* CCaTaW (#38), without spin polarization: r²SCAN formation energy from the elements -0.19 eV atom⁻¹
* AlO2Ru34 (#166): r²SCAN magnetic moment 0.00 μB/atom
* VCu2Bi (I4/mmm): r²SCAN+rVV10 maximum atomic magnetic moment μ_max 2.66 μ_B, spontaneous magnetization 0.00 T, spin polarization ratio at the Fermi energy (absolute value) 0.00 %, energetic preference for ferromagnetism over the lowest-lying alternative ordering -24 meV per magnetic atom
* NiO6Y3 (#148): r²SCAN+U density 5.22 g/cm³, energy above the convex hull of competing phases 74 meV atom⁻¹
* Pt3RhO5 (P42/m): r²SCAN (remark: the magnetic order is undecided) maximum atomic magnetic moment μ_max 0.81 μ_B, spontaneous magnetization 0.00 T, spin polarization ratio at the Fermi energy (absolute value) 0.00 %, energetic preference for ferromagnetism over the lowest-lying alternative ordering -3 meV per magnetic atom
* RhS3Ti (#1): r²SCAN+rVV10 formation energy from the elements -1.14 eV atom⁻¹
* Mn3Zn2Ge5 (P212121): r²SCAN maximum atomic magnetic moment μ_max 3.61 μ_B, spontaneous magnetization 0.00 T, spin polarization ratio at the Fermi energy (absolute value) 0.00 %, energetic preference for ferromagnetism over the lowest-lying alternative ordering -70 meV per magnetic atom
* Nb4O15Tc2 (#15): r²SCAN shear modulus of elasticity 65 GPa, Young's modulus of elasticity 168 GPa
* CuMgFeRuO6 (P1): r²SCAN average volume per atom 10.3 Å³ per atom
* Al2CrLi2O5 (#12): r²SCAN+U bulk modulus B 140 GPa
* O5SnZn4 (#29): r²SCAN+rVV10 formation energy from the elements -1.56 eV atom⁻¹
* TiRu2 (P21/m): r²SCAN magnetic moment 0.00 μB/atom